Calculated properties

1. Sm2ZnGa (space group #123): hybrid DFT (HSE06) calculated energy band gap 0.00 eV
2. InGa5Bi6 (space group #156): TASK calculated energy band gap 0.00 eV
3. MgIn2O4 (space group Fd-3m), on the lattice of CdIn2O4: MGGAC calculated energy band gap 2.48 eV
4. Cs2KRbO4Cl2 (space group #8): PBEsol+D3(BJ) calculated energy band gap 0.00 eV
5. LiHf2N3 (space group #164): hybrid DFT (HSE06) calculated energy band gap 2.91 eV
6. K2CaTiS4 (space group #10): r²SCAN+D3(BJ)-ATM calculated energy band gap 0.67 eV
7. Ti3Pt3Pb2Si (space group #156), at the lattice parameters of Ti3Pt3Ge2Si: hybrid DFT (HSE06) calculated energy band gap 1.28 eV
8. HfAl5 (space group #65), uniaxially strained by +2% along [001]: WC+SOC calculated energy band gap 0.00 eV